At the SevenNet-l3i5 (machine-learned potential) level, Ge3Pb5 in Fmm2, orthorhombic (remark: doubtful: it relaxed to a cell whose proportions differ from the given one's by over 8%) shows a formation energy of 0.20 eV per atom.

At the PET-OMAD-S (machine-learned potential) level, Sn3Si2C in Cm, monoclinic shows a formation energy of 0.37 eV per atom.

According to SCAN, Ni8B3C in P422, tetragonal (remark: doubtful: it includes the strain energy of another functional's geometry) has a formation energy of -0.10 eV per atom.

According to PET-OMat-S (machine-learned potential), Ir4Ni5 in I4/mmm, tetragonal has a formation energy of 0.00 eV per atom.